Computed values

rhombohedral Sr2MgV2O8 (R-3m) by HSE06 -> calculated band gap 5.16 eV
trigonal SrBi2O6 (P-31m), (11-20)-oriented surface, 8.4 Å thick by PBEsol -> calculated band gap 0.73 eV; vs experiment: bulk SrBi2O6 (P-31m): optical gap 2.0 eV (diffuse reflectance)
rhombohedral GeHfO3 (R3m) by HSE06 -> calculated band gap 4.75 eV
Ir2Pt, (010)-oriented film, thickness ~12 Å, Co replacing the outermost Ir atoms by HSEsol -> calculated band gap 0.00 eV
V4Mo, (0001)-oriented film, around 9 Å thick, {111} surface in the parent cubic setting, substitutional Nb on the outermost V sites by HSE06 -> calculated band gap 0.00 eV
4H-AgI (P63mc), sheet, 4 layers by HSE06+D3 -> calculated band gap 2.74 eV; vs experiment: bulk AgI (phase not stated): band gap 2.8 eV (298 K)
triclinic La4Se3S5 (P1) by optB88-vdW -> calculated band gap 0.29 eV
Pd6Ge2As (P-62m) by HSE06 -> calculated band gap 0.00 eV
orthorhombic InAlS2 (Ima2), (010)-oriented surface, 13.5 Å thick by HSE06 -> calculated band gap 1.67 eV
calcium subnitride, (11-20)-oriented film, thickness ~7 Å, Ba replacing the outermost Ca atoms by PBEsol -> calculated band gap 0.00 eV
orthorhombic VWMo2Si8 (Cmm2), (010)-oriented surface, 11.7 Å thick by HISS+SOC -> calculated band gap 0.00 eV
monoclinic strontium selenite (P2_1/m), (100)-oriented surface, 4.2 Å thick by HSE12 -> calculated band gap 5.85 eV